GeSi<sub>5</sub> in #3, neutral Si vacancy (site 5 of 5), supercell size: 48 atoms, chemical potential limit: Ge-rich
functional: HSE06
remark: doubtful: it includes the strain energy of another functional's geometry
defect formation energy: 4.12 eV

RbLiSnF6 in P312
functional: PBEsol
calculated widest gap near the Fermi level: 5.599 eV
calculated gap between filled and empty levels: 5.599 eV